RPBE//rev-vdW-DF2 run on the reaction CH3CC* + O* → CH2CC* + OH* on Co(0001) (remark: not checked against measurements) finished: reaction energy (each species adsorbed separately) = 0.70 eV
r2SCAN on r2SCAN+rVV10 geometries run on hydroxylated monoclinic HfO2(-111), with 2.3 terminal OH and 2.3 bridging OH per nm², N atom (bonded to 2 C and Si; accepting an H bond from O) of intact adsorbed SiH3(NiPr2), coverage 0.76 per nm² finished: Bader charge of N (ground state) = -1.50 e, Bader charge of N (with the core hole, counting its charge) = -1.32 e, adsorbate's gain of Bader electrons with the core hole (which overstates the charge transfer) = 0.20
ωB97X-D3(BJ) run on gaseous InCpMe2, name: (cyclopentadienyl)dimethylindium finished: Hirshfeld charge on the In atom = 0.58 e, Hirshfeld charge on the cyclopentadienyl ligand = -0.24 e, least positive Hirshfeld charge on one methyl ligand = -0.18 e, most positive Hirshfeld charge on one methyl ligand = -0.16 e
transition-state theory on optB88-vdW//r2SCAN+rVV10 run on amorphous SiO2 with 4.1 OH per nm², reaction O-H* + Hf(NO3)4 → O-Hf(NO3)3* + HNO3, 1.45 nm² cell, gas at 10 Pa (remark: r2SCAN+rVV10 missed its lab check on sticking probabilities; one patch of a glass that a learned potential made; the slab has a lower form) finished: log10 of the net rate per site in s⁻¹, ignoring competing reactions (150 °C) = 0.1, log10 of the net rate per site in s⁻¹, ignoring competing reactions (250 °C) = 1.6, log10 of the net rate per site in s⁻¹, ignoring competing reactions (350 °C) = 1.0, log10 of the net rate per site in s⁻¹, ignoring competing reactions (450 °C) = 0.6
PBEsol + Boltzmann transport run on NbAu₂ in P6/mmm (remark: the same calculation in r2SCAN missed its lab check; the phonons aren't converged; the lattice has imaginary phonons at 295 K in one or more functionals) finished: phonon-limited resistivity at 295 K (along a) = 24.4 μΩ cm, phonon-limited resistivity at 295 K (along c) = 9.41 μΩ cm, phonon-limited resistivity at 295 K (averaged over directions) = 15.9 μΩ cm
DFT-r2SCAN run on zinc-blende ZnS in F-43m, N on S's site, in its lowest form at each charge (remark: not checked against measurements) finished: lowest principal value of the elastic dipole (positive if it expands the crystal) (charge 0) = -5.3 eV, middle principal value of the elastic dipole (positive if it expands the crystal) (charge 0) = -5.3 eV, highest principal value of the elastic dipole (positive if it expands the crystal) (charge 0) = -4.7 eV
r2SCAN with HSE06 band edges run on 3C-carborundum, Sc on the C site (remark: less sure for a partly filled d or f shell; a charge may not be stable; an unsure finite-size correction; this method missed its lab check) finished: transition level above valence band (+4/+3) = 0.19 eV, transition level below conduction band (+4/+3) = 2.04 eV
DFT-HSE06 run on α-Al2O3 in R-3c, C on O's site next to interstitial H, charge 0, spin 1/2, about C1 symmetry, nucleus: O with 4 Al at 1.86 to 1.99 Å, 2.81 Å from the atom with the most spin finished: net p spin on the atom (in its PAW sphere) = 0.026 electrons
ωB97M-V//ωB97X-D3(BJ) run on gas-phase dissociation MoEtCl4⁺ (rearranged) → MoEtCl3 + Cl⁺ (remark: not checked against measurements) finished: dissociation energy at 0 K = 7.33 eV
DFT-r2SCAN run on indium zinc oxide (amorphous, 2 In per 1 Zn), O atom (bonded to 3 In and 1 Zn at 2.08 to 2.25 Å), no defects, quench #2 (remark: such values missed their lab check; a learned potential made the glass) finished: quadrupole coupling C_Q of ¹⁷O = -2.18 MHz, field-gradient asymmetry η = 0.83
r2SCAN + spin-orbit coupling run on C15 LaPt₂ in Fd3̄m, relaxed using the r2SCAN functional finished: mean Fermi velocity = 4.35 ×10⁵ m/s
LAK on r2SCAN geometries run on amorphous In-Ga-Zn-O (In:Ga:Zn = 2:1:1), Ga atom (bonded to 4 O; 3.25 Å from the defect) at an O vacancy holding one H (charge -1; as H on metal; the missing O was bonded to 1 Ga and 2 Zn; nearest metals Zn at 1.6 Å, Ga at 1.6 Å, Zn at 2.2 Å, Zn at 2.6 Å and In at 3.3 Å) (remark: such values missed their lab check; a learned potential made the glass; the structure isn't a minimum in HSE06; it may ionize in a larger cell; metals trap two of the electrons, and in HSE06 such forms are almost never as stable as charge +1; the sign means little, as η is near 1) finished: quadrupole coupling C_Q of ⁷¹Ga = 9.8 MHz
PBE0-D3(BJ)/SMD//B3LYP-D4 with no outer waters run on aqueous equilibrium [AsO2(OH)2]⁻ + C2H2O4 ⇌ [As(C2O4)(OH)4]⁻, ligand, in any protonation state: oxalate (remark: not checked against measurements, and ωB97M-V/SMD's mean absolute error on binding constants is 8.1 log units) finished: log10 of the equilibrium constant at 25 °C = 4.7
r2SCAN-D4//ωB97X-D3(BJ) run on F atom loss from gaseous CH₂FO to form HCHO, parent molecule: fluoromethoxy radical (remark: not checked against measurements) finished: bond dissociation energy at 0 K = 2.16 eV
ωB97M-V//ωB97X-D3(BJ) run on H atom loss from gaseous TaH₄ to form TaH₃ (remark: not checked against measurements) finished: bond dissociation energy at 0 K = 3.05 eV
DFT-r2SCAN run on titanium disilicide in Fddd, Si self-interstitial, a < b < c axis setting (remark: not checked against measurements) finished: migration volume (along a) = 0.7 Å³, Vineyard attempt frequency (along a) = 1.2 THz, magnitude of the saddle's imaginary frequency (along a) = 1.2 THz
DFT-r2SCAN run on amorphous In-Ga-Zn-O (In:Ga:Zn = 1:1:4), O atom (bonded to 1 Ga and 3 Zn; 3.57 Å from the defect) at an O vacancy (charge +2; the missing O was bonded to 1 Ga and 3 Zn; nearest metals Zn at 1.8 Å, Zn at 2.3 Å, Zn at 2.3 Å, Ga at 2.3 Å and Ga at 3.2 Å) (remark: such values missed their lab check; a learned potential made the glass; includes a lasting rearrangement of the glass) finished: quadrupole coupling C_Q of ¹⁷O = 1.12 MHz, field-gradient asymmetry η = 0.83
ωB97M-V//ωB97X-D3(BJ) run on CF₃OCH₂⁺ formation from gas-phase CF₃OCH₃ (e⁻ + CF₃OCH₃ → CF₃OCH₂⁺ + H + 2e⁻), parent molecule: methyl trifluoromethyl ether finished: thermochemical threshold energy at 0 K = 12.30 eV
rev-vdW-DF2 run on surface reaction Ir(CH₃C(O)CHC(CH₂)O)(CO)₂(ads) → Ir(CO)₂(ads) + CH₃C(O)CHC(CH₂)O(ads) on IrAl(110) with mixed Al/Ir termination finished: Ir-O distance in the transition state (breaking bond) = 2.27 Å, magnitude of the transition state's imaginary frequency (rigid slab) = 89 cm-1, net Bader charge on the adsorbate in the transition state = -1.35 e, zero-point correction to the forward barrier = -0.04 eV
r2SCAN+rVV10 run on vacancy of S beside a vacancy of S across the layer in free-standing monolayer SnS (puckered) (remark: an unsure charge correction; such values missed their lab check) finished: transition level above valence band (+2/+1) = 0.34 eV, transition level below conduction band (+2/+1) = 1.53 eV, transition level relative to the vacuum level (+2/+1) = -4.61 eV, transition level above valence band (-1/-2) = 1.41 eV, transition level below conduction band (-1/-2) = 0.46 eV, transition level relative to the vacuum level (-1/-2) = -3.54 eV
rev-vdW-DF2 run on adsorbed F atom on the bare (111) surface of nickel, coverage of 1.20 × 10¹⁴ cm⁻² (remark: the same calculation in r2SCAN+rVV10 missed its lab check) finished: adsorption energy (negative if bound) = -4.12 eV, adsorption energy (against half a free F2 molecule) = -2.94 eV
rev-vdW-DF2 run on single germanium solute atom on a substitutional site 4.6 Å below the (100) surface of tungsten (remark: this method missed its lab check on pure metals) finished: substitution energy (Ge taken from solid Ge, W returned to solid W) = 1.50 eV
DFT-r2SCAN run on InGaZnO₄ (amorphous, low density, 5.53 g/cm³), Zn atom (bonded to 4 O; 3.09 Å from the defect) at interstitial H (charge -1; as H on metal; nearest metals Ga at 1.6 Å, Zn at 2.0 Å, Ga at 2.6 Å, Zn at 3.1 Å and In at 3.2 Å) (remark: such values missed their lab check; a learned potential made the glass; usually not the lowest form at this charge) finished: quadrupole coupling C_Q of ⁶⁷Zn = 18.8 MHz, field-gradient asymmetry η = 0.65
B2GP-PLYP-D3(BJ)//ωB97X-D3(BJ) run on the gas-phase dissociation AsMe → As + CH3 (remark: not checked against measurements) finished: bond dissociation energy at 0 K = 2.31 eV